Simulation summary

crystal	space group	case	theory	remark	principal ⁴⁷Ti hyperfine value (smallest in size) [MHz]	principal ⁴⁷Ti hyperfine value (middle in size) [MHz]	principal ⁴⁷Ti hyperfine value (largest in size) [MHz]	core-polarization part of the isotropic ⁴⁷Ti hyperfine coupling [MHz]
anatase TiO2	I41/amd	Ni on Ti's site, charge -2, spin 1, about D2d symmetry, nucleus: Ti with 6 O at 1.83 to 2.00 Å, 3.74 Å from the atom with the most spin, mean of 4 alike	HSE06 hybrid DFT	hardly checked against measurements for such a metal	0.05	-0.28	-0.66	0.43